First-principles data

At the r2SCAN+rVV10 level, trigonal Gd2NBr2 in P-3m1, No. 164 shows an average volume per atom of 23.0 A^3/atom.
According to r2SCAN+U, monoclinic barium calcium molybdenum fluoride BaCaMoF7 in P21/c, No. 14 has an average volume per atom of 15.1 A^3/atom.
According to HSE06 hybrid DFT, trigonal SrAs2O6 in P-31m, No. 162 has an average volume per atom of 12.4 A^3/atom.
According to r2SCAN+rVV10, triclinic sodium tin oxide Na2SnO2 in P-1, No. 2 has an average volume per atom of 15.8 A^3/atom.
At the r2SCAN meta-GGA level, Zr6C2O in Pnnm shows an average volume per atom of 16.7 A^3/atom.
At the r2SCAN meta-GGA level, hexagonal yttrium cobalt phosphide YCo6P4 in P-6m2, No. 187 shows an average volume per atom of 11.7 A^3/atom.
According to r2SCAN+rVV10, rhombohedral mercury thallium telluride HgTl2Te in R-3m, No. 166 has an average volume per atom of 32.1 A^3/atom.
At the r2SCAN meta-GGA level, orthorhombic GaAlAsP in I212121, No. 24 shows an average volume per atom of 21.6 A^3/atom.
According to r2SCAN+rVV10, cubic Nb3Ni intermetallic in Fm-3m, No. 225 has an average volume per atom of 16.0 A^3/atom.
At the r2SCAN meta-GGA level, GeO in P212121 shows an average volume per atom of 15.4 A^3/atom.
At the r2SCAN meta-GGA level, monoclinic Ca2Nd2FeNb3O14 in P2/c, No. 13 shows an average volume per atom of 12.9 A^3/atom.
At the r2SCAN+D4 level, orthorhombic AlHS in Pnnm, No. 58 shows an average volume per atom of 17.1 A^3/atom.